Calculated properties

Formula & Space group & System & Functional & Result & experiment \\
\hline
CrHf2CN2 & C2/m & - & r²SCAN & ΔEf -1.25 eV/atom & - \\
tetragonal perovskite KMnF3 & No. 140 & - & r²SCAN+rVV10 & max. AM spin splitting 0.00 eV; average altermagnetic spin splitting 0.001 eV; altermagnetic (AM) stabilisation energy ΔE = min(E_non-AM) − min(EAM) 15.6 meV per magnetic atom & - \\
silica sodalite (SiO2) & - & - & r²SCAN & theoretical band-gap energy 6.24 eV & SiO2 (phase not stated): band gap 9.0 eV (indirect) \\
BaGaSnH & No. 156 & - & HSE & atomic volume 24.2 Å³/atom & - \\
Nb5Pt3B & No. 193 & - & GGA-PBE & theoretical band-gap energy 0.00 eV & - \\
GdZnSi & No. 109 & - & r²SCAN & largest atom-resolved magnetic moment 7.17 μ_B; volume magnetization μ0M 0.00 T; Fermi-level spin polarization magnitude 0.0 %; FM stabilisation energy against the most favourable competing order -2 meV per magnetic atom & - \\
PtSiS & No. 29 & - & r²SCAN+rVV10 & atomic volume 16.2 Å³/atom & - \\
GdNi3IrB & No. 65 & - & r²SCAN & atomic volume 13.1 Å³/atom & - \\
Y2CuCoO6 & No. 148 & - & r²SCAN+rVV10 & largest atom-resolved magnetic moment 0.88 μ_B; volume magnetization μ0M 0.22 T; FM stabilisation energy against the most favourable competing order 36 meV per magnetic atom & - \\
La2SbO2 & I4/mmm & - & r²SCAN & bulk modulus B 67 GPa & - \\
HgHf(PO4)2 & C2/m & - & HSE & theoretical band-gap energy 5.11 eV & - \\
Sr3Fe2TeO9 & No. 164 & - & r²SCAN+U & largest atom-resolved magnetic moment 3.83 μ_B; volume magnetization μ0M 0.00 T; FM stabilisation energy against the most favourable competing order -263 meV per magnetic atom & - \\
Al3SbO6 & No. 147 & - & r²SCAN+rVV10 & density 4.46 g cm⁻³; signed distance to the hull of all other phases (positive above) 28 meV atom⁻¹; energy of cohesion 5.98 eV/atom & - \\
Cs2FeF7 & No. 225 & - & PBE+U & atomic volume 19.7 Å³/atom & - \\
IrSi & No. 198 & - & r²SCAN & bulk modulus B 271 GPa & - \\
KCuHg2I6 & No. 5 & - & r²SCAN+rVV10 & net magnetization 0.00 μB per atom & - \\
defect chalcopyrite HgAl2Te4 & - & - & HSEsol & theoretical band-gap energy 1.93 eV & - \\
Ba3Fe2TeO9 & No. 186 & - & r²SCAN+U & largest atom-resolved magnetic moment 3.85 μ_B; volume magnetization μ0M 0.00 T; FM stabilisation energy against the most favourable competing order -235 meV per magnetic atom & - \\
Pt2Ga & No. 62 & - & GGA-PBE & ΔEf -0.53 eV/atom & - \\
Ta5B3N & No. 11 & - & r²SCAN & net magnetization 0.00 μB per atom & - \\
CeOs2B2C & No. 139 & - & r²SCAN & net magnetization 0.00 μB per atom & - \\
LiCuGe & No. 63 & metal: Li & r²SCAN & lower limit of the electrochemical stability window vs. Li 0.59 V; specific capacity for the first step of reduction by lithium 187 mAh/g; oxidative stability limit versus lithium 0.72 V; theoretical Li capacity of the first oxidation plateau 187 mAh/g & - \\
NbSCl3 & No. 15 & - & HSE & theoretical smallest direct band-gap energy Eg,dir 2.06 eV & - \\
CrSi2P2Cl2 & No. 8 & - & r²SCAN & signed distance to the hull of all other phases (positive above) 43 meV atom⁻¹ & - \\